Calculated properties

- a-InGaZnO (In:Ga:Zn = 1:4:1), Ga atom (neighbours O at 1.84, 1.85 and 1.86 Å; H at 1.67 Å; nearest metal Zn at 2.94 Å; 1.67 Å from the defect) at an O vacancy holding one H (charge +1; as H on metal; the missing O was bonded to 3 Ga; nearest metals Ga at 1.7 Å, Ga at 1.9 Å, Ga at 2.4 Å, Ga at 3.6 Å and Ga at 3.8 Å): HSE06 ΔSCF on r2SCAN geometries (remark: not checked against measurements; a learned potential made the glass; without the cell's charged background, about 0.2 eV higher per unit of positive charge) Ga 2p core-level shift (CLS) from the mean Ga binding energy in the pristine film 0.38 eV
- amorphous indium-gallium oxide (1:5 In:Ga), Ga atom (neighbours O at 1.79, 1.83 and 1.87 Å; H at 1.64 Å; nearest metal Ga at 3.04 Å; 1.64 Å from the defect) at an O vacancy holding one H (charge +1; as H on metal; the missing O was bonded to 1 In and 2 Ga; nearest metals Ga at 1.7 Å, Ga at 1.8 Å, In at 2.6 Å, Ga at 3.3 Å and In at 3.7 Å): HSE06 ΔSCF on r2SCAN geometries (remark: not checked against measurements; a learned potential made the glass; without the cell's charged background, about 0.2 eV higher per unit of positive charge) Ga 2p core-level shift (CLS) from the mean Ga binding energy in the pristine film 0.09 eV